Simulation summary

Task: estimate the DFT (r2SCAN) result for Al2AsP (space group P-4m2).
Answer: specific heat capacity at constant volume c_V (T = 298 K) 0.530 J/(g K)

Q: What does DFT (r2SCAN) give for CsNaTiO3 (space group Cmcm)?
A: The vibrational free energy at 50 K is 56 meV per atom, the vibrational free energy at 100 K is 53 meV per atom, the vibrational free energy at 200 K is 40 meV per atom, the vibrational free energy at 298 K is 18 meV per atom, the vibrational free energy at 600 K is -86 meV per atom and the vibrational free energy at 1000 K is -281 meV per atom.